Simulation summary

| formula | space group | system | functional | remark | ⁹¹Zr dipolar hyperfine term T (A∥ = a_iso + 2T) [MHz] |
|---|---|---|---|---|---|
| monoclinic ZrO2 | - | complex formed by F on the O site and N on the O site, charge -1, spin 1/2, on the O site with 4 Zr at a mean 2.21 Å and the O site with 3 Zr at a mean 2.09 Å, about C1 symmetry, nucleus: Zr with 7 O at 2.06 to 2.30 Å, 5.7 Å from the atom with the most spin | DD-PBE0 on HSE06 geometries | hardly checked against measurements for such a metal; the orbital term is left out, and may be large; the isotropic part lacks core polarization | 0.52 |
| ZrHfO4 | Pc | complex formed by N on the O site and N on the O site, polar orthorhombic phase, Hf and Zr in alternate (001) planes, charge -1, spin 1/2, on the O site with 2 Hf and 1 Zr at a mean 2.11 Å and the O site with 2 Hf and 2 Zr at a mean 2.19 Å, about C1 symmetry, nucleus: Zr with 5 O at 2.06 to 2.29 Å and 2 N at 2.09 to 2.21 Å, 2.21 Å from the atom with the most spin | DD-PBE0 on HSE06 geometries | this charge is never the stable one; the isotropic part lacks core polarization | -0.22 |
| ZrSiO4 | I41/amd | Al on Si's site next to Y on Zr's site, charge -1, spin 1/2, about Cs symmetry, nucleus: Zr with 8 O at 2.11 to 2.28 Å, 2.28 Å from the atom with the most spin | DD-PBE0 on HSE06 geometries | the isotropic part lacks core polarization | 0.40 |